PBE+D3(BJ) run on ordered WS0.5Se1.5 (C2/m, no. 12), point defect Cl_{Se} (site 2 of 3), with 8.33% chlorine finished: a = 25.84 Å, unit cell dimension b = 3.233 Å, unit-cell parameter c = 5.598 Å, mean dopant–neighbour distance over the 3 closest atoms = 2.510 Å, volume change per atom = -1.064 %
DFT-PBE run on ordered Ge0.8Si0.2 (C2/m, no. 12), point defect As_{Ge} (site 4 of 4), 1 in every 24 substituted finished: a = 7.031 Å, unit cell dimension b = 4.048 Å, unit-cell parameter c = 16.62 Å, mean dopant–neighbour distance over the 4 closest atoms = 2.538 Å, volume change per atom = 1.126 %